Computed values

## InGaAs2 (space group R-3m), Tl substituting for Ga, 1 in 7
r²SCAN results
ΔE_sub: 0.56 eV